Calculated properties

According to HSE, Zn2Cd2SSe2Te (Amm2) has a lattice constant a of 4.201 Å, a lattice constant b of 8.397 Å, a lattice constant c of 12.04 Å, a density of 5.266 g/cm³ and a mean distance to the nearest neighbour of 2.506 Å. At the MS2 level, intermetallic Pd3Mg7 (Im-3m) (remark: doubtful: it includes the strain energy of another functional's geometry) shows a formation energy of -0.37 eV per atom.